We ran r2SCAN+rVV10 on rescaled rev-vdW-DF2 geometries on atomic H on the Si-terminated C49-TiSi2(021) surface (axes a < c < b, 1.2 H atoms/nm², most stable site) (remark: the same calculation in rev-vdW-DF2 missed its lab check on pure metals; the real surface would probably be partly covered by its own adatoms) and found that its hydrogen adsorption energy E_ads referenced to gas-phase 1/2 H2 (negative values are exothermic) is -0.44 eV. We ran HSE06-D3(BJ) on r2SCAN+rVV10 geometries on one HF molecule on free-standing graphene with a trivacancy (remark: r2SCAN+rVV10 missed its lab check on the few such cases measured; the molecule can also react with the sheet) and found that its E(physisorbed system) − E(clean surface) − E(free adsorbate) is -0.191 eV. When the reaction AlCH3(g) → AlCH3* (adsorption of a growth species) on H-covered InN(0001) (H on three top atoms in four, 1.30 nm² cell) is calculated with RPBE//r2SCAN+rVV10 (remark: not checked against measurements), the adsorption energy E(surface + adsorbate) − E(surface) − E(free adsorbate) is -2.37 eV. We ran RPBE on rescaled rev-vdW-DF2 geometries on the N adsorbate on a stepped Rh(211) slab (N coverage 1.4 atoms/nm², lowest-energy site) (remark: the same calculation in rev-vdW-DF2 missed its lab check on pure metals) and found that its adsorption energy for NH3(g) + * → N* + 3/2 H2(g) (negative if exothermic) is 0.43 eV.